First-principles data

Within hybrid DFT (HSE06), O_i point defect near the interface of a-HfO2 on a-InGa3Zn2O8 (0.1 Å into the amorphous HfO2 from interface 2, bonded to 1 Hf + 2 O at charge +2, bonded to 2 Hf + 1 In at charge -2) (remark: one site in one model; the glass itself may hold the carrier; this method missed its lab check; includes rebonding) is found to have a ΔQ (+2/+1) of 18.0 amu^½ Å.
the reaction H2O2* → OOH* + H* on Rh(111) precovered with 9.9 CO per nm² (1.01 nm² cell) was studied in optB88-vdW//rev-vdW-DF2 (remark: not checked against measurements; an adsorbed state may be short-lived), where its reaction energy E_rxn, non-interacting separate adsorbates equals 0.40 eV.
Within HSE06-D3(BJ)//r²SCAN+rVV10, the reaction O-H* + SiH2Cl2 → O-SiH2Cl* + HCl (first ligand exchange) on hydroxylated bixbyite In2O3(111) with 3.4 bridging OH nm⁻² (1.78 nm² cell) is found to have a computed HOMO–LUMO gap of the thin slab before reaction (including surface states) of 2.70 eV, an E_HOMO − E_vac of the slab before the reaction step of -6.47 eV and a slab LUMO energy relative to vacuum before the reaction step of -3.77 eV.
K_Al in ScAl [#221] (rich limits set by the pure elements or spontaneous vacancies, ignoring other compounds) was studied in RPBE on r²SCAN geometries (remark: not checked against measurements), where its solution energy of K under Sc-rich conditions, relative to bulk K equals 3.50 eV and its solution energy of K under Al-rich conditions, relative to bulk K equals 4.36 eV.
Within RPBE//rev-vdW-DF2, the reaction NiCp(NO)* → Ni(Cp)* + NO* on Al/Ni-terminated NiAl(110) precovered with 4.3 C2H5 per nm² (0.94 nm² cell) (remark: the barrier may be too high, as the path starts above the reactants' lowest state; the layer rearranges into a higher form than its reference, and a lower one may exist) is found to have an ETS relative to the gas-phase reactant of 1.83 eV and a transition-state destabilisation relative to the clean surface, both energies referenced to the gas (positive = less stable) of 1.75 eV.
Within r²SCAN molecular dynamics, the S primary knock-on atom (PKA) in MoS2 (2H polytype, bonded to 3 Mo, 150-atom cell at 0 K, at r2SCAN+rVV10's lattice, kicked along [0.7 0.3 -1 0.48], 31° from pointing at a bonded neighbour, on a line that passes 0.8 Å from the S atom 4.4 Å ahead) is found to have a greatest distance of the primary recoil atom from its original site for an initial kinetic energy of 6.91 eV of 0.79 angstrom, a greatest distance of the primary recoil atom from its original site for an initial kinetic energy of 11.9 eV of 1.01 angstrom, a greatest distance of the primary recoil atom from its original site for an initial kinetic energy of 20.6 eV of 2.25 angstrom, a greatest distance of the primary recoil atom from its original site for an initial kinetic energy of 24.8 eV of 2.22 angstrom, a greatest distance of the primary recoil atom from its original site for an initial kinetic energy of 29.7 eV of 2.51 angstrom and a greatest distance of the primary recoil atom from its original site for an initial kinetic energy of 35.7 eV of 2.85 angstrom.
An O atom (bonded to 1 In and 3 Zn; 3.06 Å from the defect) at an O vacancy (charge +2; the missing O was bonded to 2 In and 2 Zn; nearest metals In at 2.4 Å, Zn at 2.5 Å, Zn at 2.7 Å, In at 2.8 Å and Zn at 2.9 Å) in a-InZnO (In:Zn = 1:2) was studied in DFT (r2SCAN) (remark: such values missed their lab check; a learned potential made the glass; includes a lasting rearrangement of the glass), where its C_Q(¹⁷O) equals -2.53 MHz and its EFG asymmetry parameter η equals 0.85.
Within r²SCAN on HSE06 geometries, Au_Al in alpha-Al2O3 [#167] (charge +1, spin 1/2, about C1 symmetry, nucleus: O with 3 Al at 1.90 to 2.08 Å and 1 Au at 2.01 Å, 2.01 Å from the atom with the most spin) (remark: in a test radical the isotropic part was over 25% off the all-electron value) is found to have an isotropic hyperfine parameter a for ¹⁷O of -15.8 MHz and an anisotropic ¹⁷O hyperfine coupling constant b (A∥ = a + 2b) of -5.93 MHz.
an extra Ag atom in PSG with P:Si = 1:8 (Fermi level at mid-gap) was studied in DFT (r2SCAN) (remark: not checked against measurements; the glass is a bond-switching model), where its equilibrium charge state equals 1 e.
B on C's site next to a vacancy of Si in 4H-SiC [P63mc] (on the hexagonal site of Si and the quasi-cubic site of C, net spin 0 μB at charge +3 and 1 μB at charge +2) was studied in HSE06 + one-dimensional multiphonon theory (remark: it has rearranged away from the named sites; the spin is unsure; may be a broken-symmetry spin state; one charge is never the lowest (negative U); the repulsion is overstated; such values missed their lab check badly, and real capture can be far faster), where its hole-capture cross section of the +2 charge state at 300 K, direct multiphonon process equals 2.3e-20 cm², its hole-capture cross section of the +2 charge state at 150 K, direct multiphonon process equals 7.7e-22 cm², its hole-capture cross section of the +2 charge state at 450 K, direct multiphonon process equals 1.2e-19 cm², its hole capture coefficient Cp at 300 K by direct multiphonon capture, initial charge state +2 equals 2.1e-13 cm³/s and its Ea of the hole-capture cross-section σp(T) around 300 K (initial charge state q = +2) equals 0.11 eV.
F bound to the B vacancy in HfB2 [#191] (F next to 3 Hf and 4 B, including the vacancy's formation, F taken from HF with release of H2, removed B referred to the pure element) was studied in r²SCAN+rVV10 on rescaled r²SCAN geometries (remark: not checked against measurements), where its solution energy without ZPE correction equals 5.53 eV and its dissolution energy with r2SCAN zero-point correction equals 5.51 eV.
Within detailed balance with unit sticking on rev-vdW-DF2, AlH2(CH3) on Al/Cu-terminated θ-CuAl2(101) (remark: this method missed its lab check on binding energies) is found to have a log10(kd/s⁻¹) for desorption at 200 °C of 0.7, a log10(kd/s⁻¹) for desorption at 300 °C of 3.5 and a log10(kd/s⁻¹) for desorption at 400 °C of 5.5.